When Sr8In (I4/mmm) is calculated with DFT (r2SCAN), the ρλ along the worst axis is 36.5 ×10⁻¹⁶ Ω m².

We ran DFT (r2SCAN) on Ca2MgGeN (P4/mmm) and found that its ρλ along the worst axis is 45.3 ×10⁻¹⁶ Ω m².

When TaFeRuPt (Pmmm) is calculated with DFT (r2SCAN), the ρλ along the worst axis is 13.7 ×10⁻¹⁶ Ω m² and the degree of transport spin polarisation is -46 %.

We ran DFT (r2SCAN) on La₂CoC₄ (#72) and found that its ρλ along the worst axis is 55.3 ×10⁻¹⁶ Ω m² and its degree of transport spin polarisation is 41 %.

When LaMg₂InSn (#63) is calculated with DFT (r2SCAN), the ρλ along the worst axis is 33.1 ×10⁻¹⁶ Ω m².

We ran DFT (r2SCAN) on PdPtZn (I4mm) and found that its ρλ along the worst axis is 11.1 ×10⁻¹⁶ Ω m².

When Ba₂AuZn₆Ga (#12) is calculated with DFT (r2SCAN), the ρλ along the worst axis is 36.7 ×10⁻¹⁶ Ω m².

We ran DFT (r2SCAN) on Sc₄AsTe₃ (#139) and found that its ρλ along the worst axis is 60.4 ×10⁻¹⁶ Ω m².

When La₂O (#123) is calculated with DFT (r2SCAN), the ρλ along the worst axis is 9.70 ×10⁻¹⁶ Ω m².

We ran DFT (r2SCAN) on Sr2Au4In3Sn (P-4m2) and found that its ρλ along the worst axis is 54.5 ×10⁻¹⁶ Ω m².

When Gd₄Zn₅Ge₆ (#36) is calculated with DFT (r2SCAN), the ρλ along the worst axis is 278 ×10⁻¹⁶ Ω m² and the degree of transport spin polarisation is 3 %.

When Y6PtAs2Se3 (C2/m) is calculated with DFT (r2SCAN), the ρλ along the worst axis is 45.1 ×10⁻¹⁶ Ω m².